Calculations on CdZn2S2Te [Imm2, no. 44] with HISS yield a calculated widest gap near the Fermi level of 1.908 eV and a calculated gap between filled and empty levels of 1.908 eV.
With PBEsol, we obtain for the (10-11) surface plane of Pt2Te [P6_3/mmc, no. 194] (film thickness 12.6 Å) a surface energy of 1.22 J/m².
With r2SCAN+rVV10, we obtain for Hf3Co2NiSi3 [P3m1, no. 156] a density of states within about 0.2 eV of the Fermi level of 0.253 states/eV per atom.
With PBEsol, we obtain for the (0001) surface plane of MgNi2Cu3 [R-3m, no. 166] (film thickness 6.3 Å) (remark: doubtful) a density of states within about 0.2 eV of the Fermi level of 0.606 states/eV per atom.
Calculations on Mo substituting for Nb (next to 2 Au and 12 Nb) in Nb3Au2 [I4/mmm] (1 in 15) with r2SCAN yield a substitution energy of 0.02 eV.
With PBEsol, we obtain for the (001) surface plane of PbF3 [Fm-3m, no. 225] (film thickness 9.0 Å) a surface energy of 0.17 J/m².
With HSE06, we obtain for the Sb_Se defect (5-fold site) in In4Se3S2 [C2/m, no. 12] (x_Sb = 16.7%) a density of states within about 0.4 eV of the Fermi level of 0.195 states/eV per atom.
Calculations on Pb substituting for Ta in Ba2LaTaO6 [R-3] (1 in 4) with r2SCAN yield a net spin moment of the cell of 1 μB and a largest spin moment on one atom of 0.146 μB.
Calculations on Hf2Zr7 [P-62m, no. 189] with r2SCAN yield a calculated band gap of 0.00 eV.
Calculations on GeSb3 [R-3m, no. 166] with r2SCAN+SOC yield an energy of formation of 0.11 eV per atom.
With PET-OMat-S (machine-learned potential), we obtain for KLiMnCl6 [P312] a lowest optical phonon at the zone centre (negative if imaginary) of 49.65 cm⁻¹.
With PBEsol, we obtain for the V_Sb[0] defect in elpasolite Cs2NaSbCl6 (40-atom cell, μ_i = μ_i(pure element)) a defect formation energy of 5.14 eV.